Calculated properties

PBEsol+DMFT run on LaMnRhGe2 (I-4m2), Pt substituting for Rh, 1 in 6 finished: largest paramagnetic-state d-shell local moment at long times = 2.974 μ_B, largest instantaneous d-electron local moment = 3.267 μ_B
r2SCAN run on niobium carbide Nb3C2 (R-3c, No. 167), (0001) facet, 15.0 Å thick finished: density of states within about 0.2 eV of the Fermi energy = 0.449 states/eV per atom
r2SCAN+D3(BJ)-ATM run on niobium titanium molybdenum carbide Nb2TiMoC4 (I-4m2, No. 119) finished: formation enthalpy = -0.6 eV/atom
BEEF-vdW run on TiTaCo2AlNi3 (Pmm2, No. 25) finished: density of states within about 0.4 eV of the Fermi energy = 0.636 states/eV per atom
HSE06 run on zirconium titanium tantalum nitride ZrTi2TaN4 (P2/m, No. 10), Bi-on-Ta substitution, 1 of 4 replaced finished: density of states within about 0.4 eV of the Fermi energy = 0.313 states/eV per atom
HISS+SOC run on WMo3Se2Te6 (Cm), neutral Se-on-Te antisite (site 1 of 6), 24-atom cell finished: computed largest spacing between adjacent energy levels near the Fermi level = 0.492 eV, computed highest occupied to lowest unoccupied eigenvalue gap = 0.492 eV
r2SCAN+D3(BJ) run on TaSeS (Cm, No. 8) finished: density of states within about 0.4 eV of the Fermi energy = 0.472 states/eV per atom
MACE-MPA-0 (machine-learned potential) run on Ni3InAl2 intermetallic (P4/mmm, No. 123), (101) facet, 11.1 Å thick finished: surface energy σ = 1.6 J/m^2